Simulation summary

| Compound | System | Theory | Remark | Result |
|---|---|---|---|---|
| amorphous 1:3:6 indium-gallium-zinc oxide | O atom (bonded to 1 Ga and 3 Zn at 1.91 to 1.98 Å), melt-quench model no. 3, without defects | HSE06 on r2SCAN geometries | such values missed their lab check; a learned potential made the glass; the sign means little, as η is near 1 | C_Q (e²qQ/h) of ¹⁷O 1.87 MHz |
| gaseous Sn(OtBu)3 | name: tris(tert-butoxo)tin | PBE0-D3(BJ)//ωB97X-D3(BJ) | not checked against measurements | vertical ionization energy 7.65 eV; adiabatic ionization potential 6.81 eV; electron affinity at the fixed neutral geometry 2.01 eV; adiabatic electron affinity EA_ad 2.85 eV; anion vertical electron detachment energy (VEDE) 3.24 eV |
| CH2CHCHCH2(a) → CH2CHCHCH(a) + H(a) on the Rh(111) facet | - | RPBE//rev-vdW-DF2 | not checked against measurements | energy of reaction with all species adsorbed separately 0.05 eV |
| a free-standing (101) film of 12 cation layers cut from polar orthorhombic (Pca21) HfO2 | polar axis c, with 1 × (OH⁻ added on the positive face and H⁺ added on the negative face) per 36 Å² cell | r2SCAN+rVV10 | not checked against measurements | interlayer spacing between cation layers 7 and 8 (numbered from the positively polarized surface) 1.806 Å; interlayer spacing between cation layers 8 and 9 (numbered from the positively polarized surface) 1.824 Å; interlayer spacing between cation layers 9 and 10 (numbered from the positively polarized surface) 1.786 Å; interlayer spacing between cation layers 10 and 11 (numbered from the positively polarized surface) 1.911 Å; interlayer spacing between cation layers 11 and 12 (numbered from the positively polarized surface) 1.614 Å |
| bare Ru(0001) following chlorine adsorption, 5.3 × 10¹⁴ cm⁻² Cl added | reaction 1/2 Cl2(g) → Cl(surface), 0.76 nm² slab cell | rev-vdW-DF2//r2SCAN+rVV10 | r2SCAN+rVV10 missed its lab check | ΔEr averaged over coverage from 0 to this value -2.58 eV; avg. reaction energy, initial coverage 4.0 nm⁻², final coverage as stated -2.66 eV |
| the gas-phase dissociative electron attachment e⁻ + AlCl3(PH3) → AlCl2(PH3)⁻ (as loosely held pieces) + Cl | - | CCSD(T)//ωB97X-D3(BJ) | not checked against measurements | thermodynamic energy threshold E_thr at 0 K 3.22 eV |
| yttrium-doped GaN, hexagonal BN-like polymorph with planarity enforced, 41.7% cation-site doping | σ = 0, single SQS configuration, Ga28Y20N48 | r2SCAN+rVV10 | not checked against measurements | energy relative to the wurtzite-type (B4) structure 178.6 meV per formula unit |
| non-crystalline InGaZnO4 formed by cooling at 3 kelvin per picosecond | O atom (bonded to 2 In, 1 Ga and 1 Zn; 3.61 Å from the defect) at interstitial H (charge -1; as a hydroxyl; nearest metals Ga at 2.2 Å, In at 2.5 Å, Zn at 2.6 Å, Ga at 2.7 Å and Ga at 2.8 Å) | r²SCAN | such values missed their lab check; a learned potential made the glass; it may ionize in a larger cell; metals trap two of the electrons, and in HSE06 such forms are almost never as stable as charge +1; includes a lasting rearrangement of the glass | C_Q (e²qQ/h) of ¹⁷O -3.86 MHz; asymmetry parameter η of the electric field gradient tensor 0.26 |